Computed values

porous organosilicate glass (SiCOH) with two methyl groups to three Si (modelled as Si27C18O45H54), one H2O molecule, at one cell's bottleneck, centred 2.4 Å from the nearest atom of the undisturbed glass, closest contact H to H 2.32 Å | transition-state theory on r2SCAN+rVV10 (remark: this method missed its lab check on average over such films; the glass is a bond-switching model; one of the path's saddles is unconfirmed, so the barrier may be too low; a lower path may be missing; uncertain by an order of magnitude or more; a real film may be far more permeable) | decimal logarithm of the permeability P (mol m⁻¹ s⁻¹ Pa⁻¹) of that simulation cell in the dilute-gas limit at 200 °C: -11.8 | decimal logarithm of the permeability P (mol m⁻¹ s⁻¹ Pa⁻¹) of that simulation cell in the dilute-gas limit at 400 °C: -12.1
vitreous SiO₂, one Cl2 molecule, at the bottleneck of one simulation cell, within a ring of 7 Si and 7 O, centered 2.2 Å from the nearest atom of the unperturbed glass, shortest contact Cl···O 2.79 Å | transition-state theory on r2SCAN+rVV10 (remark: not checked against measurements; a learned potential made the glass; may hold only below about 10^2 Pa; uncertain by an order of magnitude or more; a real film may be far more permeable) | decimal logarithm of the permeability P (mol m⁻¹ s⁻¹ Pa⁻¹) of that simulation cell in the dilute-gas limit at 25 °C: -42.2